Simulation summary

| compound | space group | method | incompressibility [GPa] | experiment |
|---|---|---|---|---|
| α-GeTe | R3m | r²SCANh, Reuss's bound, as under hydrostatic pressure | 27 | bulk modulus = 49.9 GPa |